compound & space group & system & method & calculated energy gap [eV] \\
\hline
Ge2SiN4 & #9 & (010) biaxial strain, ε_∥ = -4.5%, ε_⊥ = 0 & DFT (PBE) & 3.12 \\